PtPdIn(0 1 0) (space group #12), 6.2 Å slab
functional: r²SCAN
density of states within about 0.2 eV of the Fermi level: 0.454 states/eV per atom

Ti3MoIr2 (space group Cmmm), (100) surface, 8.7 Å film
functional: LDA
density of states within about 0.2 eV of the Fermi level: 0.773 states/eV per atom

TiRhCoSn(1 1 0) (space group #216), 4.4 Å slab
functional: LDA
remark: not the ground state
density of states within about 0.2 eV of the Fermi level: 0.880 states/eV per atom
largest spin moment on one atom: 0.000 μB

SrCa2Zn2 (space group #65)
functional: PBEsol+D3(BJ)
density of states within about 0.2 eV of the Fermi level: 0.844 states/eV per atom

vanadium digermanide(11-20) (space group #180), 4.0 Å slab
functional: PBEsol
density of states within about 0.2 eV of the Fermi level: 0.710 states/eV per atom

CaPdAgSi2 (space group #119)
functional: rMS-RPBEl
density of states within about 0.2 eV of the Fermi level: 0.441 states/eV per atom

TiCoGe(10-10) (space group #186), 3.4 Å slab
functional: r²SCAN
density of states within about 0.2 eV of the Fermi level: 0.898 states/eV per atom
spin polarisation near the Fermi level: -35.66 %
largest spin moment on one atom: 1.853 μB

Mn2Co3Si(0 1 0) (space group #65), 17.9 Å slab
functional: HISS
density of states within about 0.2 eV of the Fermi level: 0.200 states/eV per atom
spin polarisation near the Fermi level: 29.27 %
largest spin moment on one atom: 4.118 μB